Relaxed structures from a DFT study of these cases:
- a Si dangling bond (backed by two C and one N) with added SH near the interface of nitrided SiO2 on 4H-SiC(11-20)
- a Si dangling bond (backed by two C and one N) near the interface of nitrided SiO2 on 4H-SiC(11-20)

They can include metastable forms and reference structures, such as a clean host or a free molecule. Learned potentials proposed many of the starting structures, and made any amorphous part.

A periodic cell (C68H4N12O60SSi107), relaxed in r2SCAN:
252
Lattice="10.6618 0 0 0 10.0772 0 0.2082 1.0451 27.3764" pbc="T T T"
Si 2.636 0.176 0.597
C 2.726 2.137 0.564
Si 0.951 2.887 0.634
Si 8.019 0.406 0.727
Si 9.951 5.392 0.682
Si 6.2 7.822 0.709
C 6.306 9.695 0.7
Si 6.271 2.86 0.781
N 0.878 4.65 0.85
Si 4.592 5.294 0.777
Si 0.935 7.849 0.77
N 1.006 9.612 0.85
N 7.857 2.157 0.907
N 6.216 4.613 0.897
N 4.627 7.045 0.906
N 10.01 7.143 0.898
C 0.044 2.135 2.131
C 8.937 4.674 2.124
C 3.621 9.666 2.126
Si 0.078 0.246 2.169
Si 5.379 0.27 2.198
C 5.351 2.153 2.244
Si 3.586 2.752 2.202
Si 8.915 2.784 2.174
C 3.586 4.649 2.218
Si 1.823 5.28 2.199
Si 7.168 5.291 2.196
C 1.877 7.161 2.217
C 7.207 7.178 2.151
Si 3.648 7.76 2.206
Si 8.982 7.806 2.179
C 8.965 9.707 2.158
Si 2.723 0.226 3.709
Si 8.073 0.255 3.733
C 2.698 2.125 3.726
C 8.068 2.158 3.749
Si 0.923 2.759 3.719
C 0.939 4.652 3.745
Si 9.826 5.29 3.724
C 9.834 7.191 3.747
Si 6.302 7.806 3.731
C 0.942 9.694 3.738
C 6.29 9.698 3.727
Si 6.275 2.774 3.761
C 6.289 4.668 3.758
Si 4.498 5.282 3.76
C 4.521 7.183 3.764
Si 0.961 7.801 3.751
Si 0.065 0.247 5.28
Si 5.399 0.247 5.271
C 0.055 2.141 5.272
C 5.386 2.142 5.288
Si 3.605 2.758 5.273
Si 8.944 2.769 5.287
C 3.609 4.648 5.288
C 8.944 4.659 5.271
Si 1.832 5.281 5.281
Si 7.169 5.291 5.288
C 1.846 7.178 5.284
C 7.18 7.185 5.274
Si 3.625 7.804 5.288
Si 8.954 7.808 5.283
C 3.619 9.693 5.263
C 8.95 9.697 5.276
C 2.723 2.141 6.818
C 8.054 2.145 6.827
Si 0.946 2.765 6.811
Si 6.276 2.769 6.823
C 0.947 4.653 6.819
C 6.28 4.658 6.825
Si 4.502 5.285 6.822
Si 9.836 5.288 6.813
C 4.51 7.181 6.825
C 9.842 7.183 6.817
Si 0.956 7.805 6.816
Si 6.286 7.807 6.811
C 0.953 9.693 6.823
C 6.283 9.695 6.813
Si 2.728 10.324 6.812
Si 8.061 10.328 6.816
C 1.846 7.181 8.347
C 7.178 7.183 8.345
C 5.389 2.145 8.356
C 10.721 2.141 8.351
Si 3.612 2.767 8.362
Si 8.945 2.767 8.364
C 3.614 4.655 8.358
C 8.946 4.655 8.353
Si 1.837 5.286 8.353
Si 7.171 5.29 8.357
Si 3.622 7.806 8.36
Si 8.953 7.806 8.351
C 3.618 9.696 8.356
C 8.951 9.695 8.356
Si 0.066 10.325 8.366
Si 5.395 10.328 8.35
C 2.723 2.142 9.909
C 8.052 2.145 9.909
Si 0.943 2.762 9.891
Si 6.276 2.771 9.892
C 0.947 4.651 9.888
C 6.281 4.66 9.896
Si 4.507 5.288 9.892
Si 9.832 5.283 9.892
C 4.518 7.185 9.898
C 9.846 7.179 9.882
Si 0.964 7.802 9.882
Si 6.294 7.809 9.882
C 0.956 9.691 9.916
C 6.286 9.697 9.883
Si 2.733 10.323 9.905
Si 8.063 10.328 9.897
C 10.715 2.137 11.423
C 5.399 2.156 11.427
C 3.629 4.663 11.429
C 8.932 4.65 11.438
Si 1.844 5.275 11.418
Si 7.158 5.294 11.435
C 1.86 7.181 11.402
C 7.184 7.192 11.414
Si 3.641 7.805 11.442
Si 8.97 7.81 11.415
C 8.947 9.703 11.439
Si 5.41 10.332 11.42
Si 3.608 2.77 11.453
Si 8.932 2.756 11.458
C 3.623 9.701 11.452
Si 10.726 10.317 11.466
Si 9.856 5.3 12.942
C 9.895 7.185 12.94
C 2.682 2.146 13.029
Si 0.914 2.728 12.98
Si 6.261 2.777 12.993
C 0.94 4.632 12.961
C 6.275 4.667 13.018
Si 4.489 5.292 12.994
C 4.561 7.176 13.011
Si 1.001 7.795 12.954
Si 6.327 7.806 12.977
C 6.303 9.704 12.97
Si 2.715 10.337 12.999
Si 8.082 10.312 13.011
C 8.039 2.14 13.056
C 0.961 9.68 13.064
N 2.009 7.106 14.217
N 10.607 2.009 14.281
N 5.224 2.142 14.262
N 3.494 4.624 14.303
N 7.334 7.149 14.274
N 9.022 9.594 14.348
Si 1.886 5.373 14.398
Si 8.948 7.83 14.422
Si 5.34 10.457 14.389
Si 9.052 2.805 14.521
Si 3.643 2.873 14.473
C 9.017 4.699 14.53
Si 7.25 5.389 14.463
Si 3.583 7.811 14.472
C 3.646 9.678 14.482
Si 10.624 10.339 14.551
H 3.132 10.034 15.385
O 6.271 10.102 15.65
O 0.927 5.164 15.721
O 9.673 7.143 15.727
O 6.472 4.941 15.808
Si 9.993 5.532 15.906
O 4.129 7.237 15.891
O 3.128 2.513 16
O 0.451 9.912 16.076
H 8.488 0.987 16.208
S 8.424 2.307 16.461
O 4.126 4.665 17.086
Si 5.716 4.995 17.216
Si 6.24 9.931 17.23
Si 3.267 3.338 17.413
O 9.517 5.133 17.398
Si 4.546 7.475 17.431
O 4.991 9.008 17.611
O 7.647 9.288 17.636
Si 0.518 9.95 17.717
O 5.788 6.501 17.789
O 6.139 1.249 17.974
O 1.818 3.615 18.041
O 0.451 1.406 18.169
O 6.345 3.912 18.225
O 1.911 9.337 18.267
O 3.341 7.215 18.475
O 10.004 9.166 18.528
O 4.093 2.575 18.591
Si 5.7 2.542 18.792
Si 0.902 2.688 19.008
Si 9.828 5.033 18.978
Si 8.466 9.297 19.024
O 0.408 6.02 19.337
Si 2.709 8.426 19.345
O 10.24 3.527 19.396
O 8.571 5.507 19.893
O 7.87 8.052 19.859
O 8.215 10.629 19.925
O 3.928 9.219 20.049
O 1.76 2.262 20.305
O 6.24 2.375 20.293
O 1.76 7.872 20.536
Si 0.637 6.748 20.768
Si 8.408 6.86 20.792
Si 7.157 1.218 20.969
O 9.882 7.366 21.264
Si 4.528 9.749 21.448
O 6.109 10.133 21.43
O 3.705 1.021 21.75
Si 2.332 1.853 21.74
O 1.023 5.664 21.912
O 8.016 1.942 22.141
O 7.442 6.606 22.051
O 1.167 0.985 22.473
O 4.28 8.591 22.549
O 2.682 3.15 22.648
O 9.655 4.092 22.639
Si 8.3 3.261 23.049
O 6.977 4.204 22.965
Si 10.82 5.117 23.172
Si 6.817 5.783 23.312
O 5.284 6.305 23.568
Si 4.931 7.886 23.845
O 10.161 6.332 23.98
O 6.388 8.533 24.051
Si 1.026 10.837 24.068
Si 2.319 3.376 24.207
O 1.179 4.502 24.253
O 10.139 10.715 24.441
O 1.914 9.577 24.513
O 8.58 2.782 24.578
O 7.668 5.976 24.688
O 1.665 2.038 24.834
O 8.882 8.248 25.037
O 7.563 10.518 25.017
O 3.6 3.754 25.096
Si 9.083 6.647 25.12
O 4.012 8.224 25.146
Si 8.898 1.327 25.197
Si 7.43 8.929 25.192
Si 2.85 9.175 25.768
Si 4.047 4.001 26.623
O 9.529 6.123 26.586
O 6.908 8.398 26.621
O 3.393 10.494 26.612
O 9.176 1.314 26.783
O 5.6 3.481 26.83
H 0.415 3.619 26.777
O 4.117 5.629 26.845
O 1.884 8.373 26.792
H 5.976 11.088 27.185

A periodic cell (C68H4N12O60SSi107, charge +1, net moment 1 μB), relaxed in r2SCAN:
252
Lattice="10.6618 0 0 0 10.0772 0 0.2082 1.0451 27.3764" pbc="T T T"
Si 2.634 0.178 0.581
C 2.724 2.139 0.554
Si 0.949 2.889 0.621
Si 8.017 0.409 0.714
Si 9.948 5.396 0.67
Si 6.198 7.825 0.695
C 6.303 9.699 0.692
Si 6.269 2.864 0.768
N 0.874 4.652 0.846
Si 4.588 5.298 0.763
Si 0.933 7.851 0.758
N 1.005 9.614 0.845
N 7.853 2.16 0.902
N 6.211 4.616 0.891
N 4.624 7.048 0.901
N 10.009 7.145 0.893
C 0.042 2.138 2.125
C 8.935 4.678 2.119
C 7.204 7.182 2.145
C 3.618 9.669 2.119
Si 0.075 0.249 2.158
Si 5.376 0.274 2.186
C 5.348 2.157 2.237
Si 3.582 2.754 2.187
Si 8.912 2.788 2.163
C 3.583 4.651 2.211
Si 1.819 5.284 2.188
Si 7.165 5.297 2.184
C 1.874 7.164 2.212
Si 3.646 7.764 2.195
Si 8.979 7.81 2.168
C 8.962 9.711 2.151
Si 2.723 0.229 3.698
Si 8.072 0.259 3.722
C 2.696 2.128 3.72
C 8.065 2.161 3.743
Si 0.918 2.762 3.708
C 0.936 4.654 3.74
Si 4.494 5.285 3.748
Si 9.821 5.294 3.712
C 9.832 7.194 3.741
Si 0.96 7.805 3.742
Si 6.301 7.81 3.72
C 0.94 9.697 3.733
C 6.287 9.702 3.72
Si 6.27 2.778 3.751
C 6.287 4.671 3.751
C 4.519 7.185 3.758
Si 0.066 0.25 5.273
Si 5.4 0.251 5.263
C 0.054 2.143 5.268
C 5.385 2.145 5.283
Si 3.6 2.761 5.264
Si 8.939 2.773 5.277
C 3.609 4.651 5.283
C 8.944 4.661 5.266
Si 1.827 5.284 5.272
Si 7.164 5.295 5.278
C 1.845 7.18 5.279
C 7.178 7.188 5.268
Si 3.626 7.808 5.28
Si 8.955 7.812 5.275
C 3.617 9.696 5.258
C 8.948 9.7 5.27
C 2.723 2.143 6.815
C 8.055 2.147 6.824
Si 0.942 2.768 6.806
Si 6.273 2.772 6.816
C 0.949 4.655 6.816
C 6.282 4.66 6.82
Si 4.499 5.287 6.816
Si 9.832 5.291 6.805
C 4.51 7.183 6.821
C 9.842 7.184 6.812
Si 0.959 7.808 6.813
Si 6.288 7.811 6.806
C 0.952 9.695 6.82
C 6.282 9.698 6.807
Si 2.731 10.327 6.808
Si 8.063 10.332 6.812
C 8.949 4.656 8.35
Si 1.836 5.287 8.35
C 1.848 7.181 8.344
C 7.179 7.184 8.341
Si 8.957 7.809 8.349
Si 5.398 10.331 8.348
C 5.391 2.147 8.353
C 10.724 2.142 8.351
Si 3.611 2.769 8.358
Si 8.944 2.77 8.361
C 3.617 4.657 8.355
Si 7.17 5.293 8.353
Si 3.626 7.809 8.36
C 3.619 9.697 8.354
C 8.953 9.697 8.352
Si 0.07 10.327 8.366
C 2.728 2.143 9.908
C 8.056 2.146 9.908
Si 0.944 2.764 9.893
Si 6.277 2.774 9.889
C 0.952 4.652 9.887
C 6.286 4.661 9.893
Si 4.508 5.29 9.891
Si 9.834 5.285 9.89
C 4.521 7.186 9.897
C 9.851 7.18 9.878
Si 0.969 7.804 9.886
Si 6.299 7.811 9.883
C 0.959 9.693 9.915
C 6.289 9.698 9.879
Si 2.738 10.325 9.908
Si 8.067 10.331 9.898
C 10.722 2.138 11.428
C 5.404 2.156 11.425
C 3.635 4.664 11.427
C 8.938 4.651 11.434
Si 1.848 5.277 11.419
Si 7.162 5.295 11.435
C 1.865 7.182 11.402
C 7.189 7.192 11.412
Si 3.647 7.806 11.447
Si 8.976 7.812 11.417
C 8.954 9.704 11.434
Si 5.415 10.333 11.421
Si 3.612 2.772 11.454
Si 8.938 2.759 11.459
C 3.627 9.702 11.452
Si 10.734 10.319 11.473
Si 9.862 5.3 12.941
C 9.903 7.184 12.936
C 2.695 2.148 13.03
Si 0.927 2.731 12.987
Si 6.267 2.779 12.989
C 0.948 4.634 12.961
C 6.281 4.669 13.014
Si 4.494 5.294 12.995
C 4.566 7.178 13.009
Si 1.009 7.797 12.961
Si 6.332 7.806 12.979
C 6.309 9.704 12.964
Si 2.723 10.339 13.006
Si 8.085 10.312 13.017
C 8.046 2.141 13.056
C 0.966 9.682 13.066
N 2.018 7.108 14.218
N 10.624 2.012 14.293
N 5.242 2.147 14.268
N 3.502 4.626 14.302
N 7.339 7.146 14.273
N 9.034 9.582 14.328
Si 1.894 5.375 14.403
Si 8.953 7.825 14.426
Si 5.353 10.455 14.392
Si 9.073 2.804 14.514
Si 3.654 2.877 14.479
C 9.022 4.699 14.526
Si 7.254 5.388 14.465
Si 3.593 7.814 14.478
C 3.657 9.681 14.484
Si 10.625 10.334 14.564
H 3.146 10.035 15.39
O 6.308 10.104 15.631
O 0.931 5.159 15.719
O 9.684 7.139 15.722
O 6.473 4.918 15.805
Si 9.999 5.528 15.916
O 4.148 7.239 15.887
O 3.139 2.514 15.999
O 0.457 9.901 16.076
H 7.309 2.643 16.319
S 8.554 2.168 16.453
O 4.128 4.665 17.091
Si 5.715 5.003 17.219
Si 6.281 9.934 17.215
Si 3.272 3.335 17.419
O 9.526 5.145 17.406
Si 4.563 7.497 17.428
O 5.009 9.031 17.586
O 7.655 9.257 17.644
Si 0.519 9.948 17.723
O 5.801 6.51 17.778
O 6.176 1.279 17.92
O 1.823 3.608 18.041
O 0.434 1.417 18.135
O 6.355 3.901 18.204
O 1.919 9.357 18.273
O 3.353 7.235 18.462
O 10.015 9.159 18.537
O 4.103 2.561 18.584
Si 5.709 2.533 18.789
Si 0.9 2.679 19.004
Si 9.837 5.035 18.988
Si 8.474 9.287 19.03
O 0.421 6.015 19.344
Si 2.719 8.436 19.346
O 10.243 3.523 19.392
O 8.579 5.505 19.9
O 7.88 8.049 19.874
O 8.217 10.626 19.918
O 3.945 9.224 20.042
O 1.76 2.228 20.287
O 6.245 2.36 20.283
O 1.773 7.874 20.533
Si 0.651 6.748 20.773
Si 8.42 6.857 20.804
Si 7.166 1.209 20.971
O 9.896 7.363 21.27
Si 4.535 9.747 21.45
O 6.117 10.13 21.437
Si 2.33 1.839 21.731
O 3.709 1.016 21.753
O 1.038 5.665 21.918
O 8.026 1.94 22.135
O 7.452 6.603 22.06
O 1.165 0.972 22.465
O 4.281 8.584 22.545
O 2.668 3.145 22.632
O 9.661 4.093 22.633
Si 8.307 3.26 23.042
O 6.981 4.198 22.962
Si 10.827 5.115 23.17
Si 6.819 5.776 23.312
O 5.286 6.298 23.568
Si 4.933 7.879 23.838
O 10.165 6.328 23.98
O 6.388 8.529 24.046
Si 1.027 10.828 24.059
Si 2.317 3.368 24.193
O 1.18 4.495 24.256
O 10.141 10.705 24.44
O 1.914 9.567 24.507
O 8.588 2.779 24.573
O 7.668 5.969 24.691
O 1.669 2.028 24.825
O 8.884 8.244 25.036
O 7.565 10.516 25.019
O 3.601 3.747 25.083
Si 9.082 6.643 25.111
O 4.017 8.218 25.145
Si 8.902 1.324 25.188
Si 7.432 8.926 25.183
Si 2.853 9.169 25.757
Si 4.045 4.001 26.606
O 9.525 6.12 26.583
O 6.909 8.396 26.616
O 3.393 10.49 26.608
O 9.179 1.317 26.778
O 5.597 3.482 26.823
H 0.408 3.62 26.769
O 4.111 5.629 26.838
O 1.889 8.37 26.79
H 5.975 11.09 27.175

A periodic cell (C68H4N12O60SSi107, charge +2), relaxed in r2SCAN:
252
Lattice="10.6618 0 0 0 10.0772 0 0.2082 1.0451 27.3764" pbc="T T T"
C 2.715 2.144 0.55
Si 2.626 0.182 0.57
Si 0.938 2.891 0.611
Si 8.011 0.414 0.705
Si 9.936 5.404 0.659
Si 6.19 7.832 0.687
Si 0.925 7.857 0.75
C 6.294 9.705 0.689
Si 6.259 2.87 0.759
N 0.861 4.654 0.849
Si 4.577 5.306 0.754
N 0.998 9.618 0.845
N 7.842 2.166 0.903
N 6.199 4.622 0.892
N 4.617 7.054 0.902
N 10.001 7.151 0.893
C 0.032 2.143 2.123
C 8.928 4.683 2.117
C 7.196 7.189 2.144
C 3.609 9.675 2.118
Si 0.069 0.254 2.154
Si 5.369 0.279 2.181
C 5.34 2.162 2.236
Si 3.57 2.759 2.177
Si 8.901 2.794 2.157
C 3.575 4.656 2.21
Si 1.81 5.293 2.181
Si 7.156 5.306 2.178
C 1.865 7.17 2.211
Si 3.638 7.771 2.19
Si 8.972 7.818 2.163
C 8.953 9.718 2.15
Si 2.719 0.233 3.695
Si 8.067 0.265 3.719
C 2.691 2.132 3.718
C 8.058 2.166 3.743
Si 0.909 2.767 3.701
Si 6.261 2.784 3.746
C 0.929 4.657 3.741
Si 4.484 5.292 3.742
Si 9.812 5.302 3.704
C 9.825 7.199 3.74
Si 0.955 7.811 3.741
Si 6.295 7.816 3.717
C 0.933 9.701 3.733
C 6.28 9.707 3.719
C 6.281 4.676 3.751
C 4.512 7.19 3.757
Si 0.064 0.254 5.274
Si 5.397 0.255 5.264
C 0.051 2.147 5.269
C 5.381 2.149 5.284
Si 3.593 2.766 5.26
Si 8.933 2.779 5.274
C 3.606 4.654 5.283
C 8.941 4.665 5.266
Si 1.822 5.289 5.268
Si 7.159 5.302 5.274
C 1.841 7.183 5.279
C 7.174 7.192 5.266
Si 3.623 7.813 5.281
Si 8.952 7.818 5.275
C 3.612 9.7 5.258
C 8.943 9.704 5.27
C 2.723 2.145 6.816
C 8.054 2.151 6.825
Si 0.94 2.772 6.805
Si 6.27 2.777 6.814
C 0.948 4.658 6.817
C 6.282 4.663 6.821
Si 4.496 5.292 6.814
Si 9.83 5.296 6.803
C 4.509 7.186 6.821
C 9.84 7.187 6.812
Si 0.958 7.812 6.817
Si 6.288 7.816 6.809
C 0.951 9.698 6.821
C 6.281 9.701 6.807
Si 2.731 10.331 6.811
Si 8.062 10.336 6.815
Si 1.838 5.29 8.35
C 1.85 7.183 8.345
C 7.18 7.187 8.341
C 0.064 2.144 8.354
C 5.394 2.149 8.355
Si 3.611 2.772 8.359
Si 8.944 2.774 8.36
C 3.62 4.66 8.355
C 8.952 4.659 8.35
Si 7.17 5.296 8.352
Si 3.629 7.812 8.366
Si 8.959 7.812 8.354
C 3.62 9.699 8.355
C 8.954 9.698 8.353
Si 0.072 10.331 8.372
Si 5.4 10.335 8.353
C 2.733 2.145 9.91
C 8.061 2.147 9.91
Si 0.949 2.767 9.895
Si 6.28 2.777 9.891
C 0.958 4.654 9.888
C 6.292 4.663 9.894
Si 4.511 5.292 9.892
Si 9.838 5.286 9.891
C 4.525 7.187 9.899
C 9.855 7.181 9.879
Si 0.973 7.807 9.893
Si 6.303 7.813 9.889
C 0.963 9.694 9.917
C 6.293 9.699 9.881
Si 2.743 10.328 9.915
Si 8.07 10.334 9.904
C 10.731 2.139 11.431
C 5.411 2.156 11.426
C 3.643 4.665 11.429
C 8.947 4.653 11.435
Si 1.855 5.277 11.423
Si 7.168 5.295 11.438
C 1.871 7.182 11.404
C 7.196 7.192 11.414
Si 8.982 7.812 11.425
C 8.962 9.703 11.436
Si 5.421 10.335 11.428
Si 3.618 2.774 11.457
Si 8.947 2.762 11.46
Si 3.655 7.807 11.456
C 3.633 9.702 11.455
Si 10.742 10.321 11.482
Si 9.871 5.3 12.945
C 9.911 7.185 12.938
C 2.707 2.149 13.032
Si 0.939 2.733 12.992
Si 6.274 2.78 12.993
C 0.959 4.636 12.964
C 6.291 4.669 13.015
Si 4.502 5.294 13
C 4.574 7.178 13.012
Si 1.018 7.799 12.971
Si 6.34 7.806 12.986
C 6.317 9.703 12.966
Si 2.732 10.342 13.016
Si 8.09 10.315 13.024
C 8.056 2.142 13.055
C 0.973 9.683 13.069
N 2.029 7.108 14.22
N 10.635 2.013 14.295
N 5.254 2.146 14.27
N 3.512 4.626 14.303
N 7.349 7.144 14.275
N 9.045 9.583 14.328
Si 1.905 5.375 14.411
Si 8.959 7.823 14.439
Si 5.363 10.454 14.402
Si 9.085 2.807 14.513
Si 3.665 2.877 14.488
C 9.032 4.7 14.529
Si 7.261 5.385 14.473
Si 3.603 7.814 14.488
C 3.665 9.681 14.49
Si 10.638 10.337 14.576
H 3.159 10.034 15.399
O 6.322 10.095 15.632
O 0.941 5.158 15.721
O 9.695 7.137 15.727
O 6.479 4.914 15.806
Si 10.009 5.525 15.927
O 4.16 7.232 15.889
O 3.145 2.51 16
O 0.466 9.894 16.077
H 7.284 2.568 16.272
S 8.548 2.158 16.444
O 4.136 4.657 17.089
Si 5.722 4.994 17.226
Si 6.288 9.924 17.221
Si 3.278 3.329 17.426
O 9.527 5.13 17.405
Si 4.568 7.488 17.436
O 5.015 9.023 17.584
O 7.668 9.255 17.641
Si 0.525 9.943 17.731
O 5.807 6.502 17.782
O 6.18 1.275 17.912
O 1.825 3.601 18.038
O 0.429 1.417 18.122
O 6.367 3.888 18.2
O 1.928 9.359 18.274
O 3.351 7.229 18.459
O 10.022 9.152 18.539
O 4.109 2.555 18.587
Si 5.715 2.525 18.792
Si 0.9 2.673 19.002
Si 9.835 5.027 18.994
Si 8.481 9.279 19.034
O 0.417 6.01 19.341
Si 2.721 8.431 19.349
O 10.243 3.515 19.391
O 8.574 5.497 19.899
O 7.878 8.039 19.867
O 8.221 10.618 19.92
O 3.953 9.212 20.042
O 1.76 2.212 20.279
O 6.251 2.349 20.284
O 1.769 7.871 20.529
Si 0.648 6.744 20.772
Si 8.415 6.85 20.802
Si 7.169 1.198 20.976
O 9.891 7.356 21.268
O 6.119 10.12 21.44
Si 4.537 9.74 21.451
O 3.709 1.009 21.748
Si 2.33 1.83 21.725
O 1.036 5.66 21.915
O 8.027 1.932 22.14
O 7.445 6.598 22.058
O 1.164 0.966 22.461
O 4.274 8.582 22.549
O 2.663 3.139 22.624
O 9.654 4.092 22.629
Si 8.303 3.257 23.04
O 6.974 4.192 22.961
Si 10.823 5.111 23.165
Si 6.812 5.769 23.307
O 5.281 6.294 23.571
Si 4.929 7.874 23.837
O 10.166 6.325 23.98
O 6.383 8.528 24.048
Si 1.024 10.824 24.054
Si 2.311 3.363 24.182
O 1.171 4.487 24.253
O 10.14 10.702 24.444
O 1.907 9.561 24.507
O 8.586 2.781 24.573
O 7.662 5.965 24.688
O 1.672 2.022 24.823
O 8.881 8.242 25.037
O 7.562 10.516 25.029
O 3.593 3.748 25.076
Si 9.076 6.64 25.101
Si 8.9 1.325 25.184
O 4.016 8.214 25.15
Si 7.43 8.925 25.178
Si 2.849 9.165 25.75
Si 4.035 4.007 26.593
O 9.513 6.12 26.581
O 6.908 8.396 26.617
O 3.387 10.487 26.609
O 9.177 1.326 26.779
O 5.586 3.488 26.82
H 0.393 3.625 26.762
O 4.097 5.634 26.836
O 1.887 8.37 26.793
H 5.969 11.095 27.169
